interstitial H in amorphous In-Ga-Mg oxide (In:Ga:Mg = 1:1:1) / HSE06 (relaxed in HSE06) (remark: a learned potential made the glass; not checked against measurements; the RPA puts such levels lower in energy) / standard deviation over samples of the transition level (+1/-1, between each charge's most stable site, counting only the hydride at -1): 0.13 eV / standard deviation over samples of the transition level (+1/-1, between each charge's most stable site): 0.19 eV